Task: estimate the r2SCAN result for orthorhombic IrNiYb in Imma, No. 74.
Answer: Yb magnetic moment 0.34 μ_B, Ni magnetic moment 0.05 μ_B and Ir magnetic moment 0.05 μ_B